AgAl4Ti3 (P2/m), W_{Ti} (next to 8 Al and 4 Ti), 16.7% W substitution by r2SCAN+SOC → density of states N(E) averaged over approximately EF ± 0.4 eV 0.575 states/eV per atom
AgAu2Ca4Pd (R-3m) by GGA-PBEsol → density of states N(E) averaged over approximately EF ± 0.4 eV 0.536 states/eV per atom
Ba2O5Ti2 (P4/mmm), neutral Ti_{i}, 36-atom supercell by r²SCAN → density of states N(E) averaged over approximately EF ± 0.4 eV 0.386 states/eV per atom
Pt2NiCu3 (I41/amd) by r²SCAN → density of states N(E) averaged over approximately EF ± 0.4 eV 0.846 states/eV per atom
δ-Al3Pd2 by AM05 → density of states N(E) averaged over approximately EF ± 0.4 eV 0.240 states/eV per atom
C2NbTi (P4/mmm), neutral V_{Ti}, 32-atom supercell by GGA-PBEsol → density of states N(E) averaged over approximately EF ± 0.4 eV 0.287 states/eV per atom
GeSbTe3, Se_{Sb} in a sheet, 1/8 substitution by HSE06 → density of states N(E) averaged over approximately EF ± 0.4 eV 0.381 states/eV per atom
HfN5Ti3Zr (R3m) by GGA-PBEsol → density of states N(E) averaged over approximately EF ± 0.4 eV 0.375 states/eV per atom